Calculated properties

When Sr2BiAlS5 (Cmc21) is calculated with r2SCAN meta-GGA, the electron effective mass is 0.69 m_e. We ran r2SCAN meta-GGA on Li10N3I (P-6m2) and found that its electron effective mass is 0.43 m_e. We ran r2SCAN+U on FePa$_{2}$GeO$_{8}$ (Cmmm, no. 65) and found that its electron effective mass is 6.70 m_e. When NaYO2 (R-3m) is calculated with r2SCAN meta-GGA, the electron effective mass is 0.88 m_e. When NH$_{4}$Y(SO$_{4}$)$_{2}$·H$_{2}$O (P2$_{1}$/c, no. 14) is calculated with r2SCAN meta-GGA, the electron effective mass is 3.80 m_e. We ran r2SCAN+rVV10 on C15H15F3O (P21) and found that its electron effective mass is 3.00 m_e. We ran r2SCAN+U on K4Ni3F10 (I4/mmm) and found that its electron effective mass is 4.20 m_e. When ordered Sr$_{0.25}$Ca$_{0.75}$Se (P4/mmm, no. 123) is calculated with r2SCAN+rVV10, the electron effective mass is 0.40 m_e.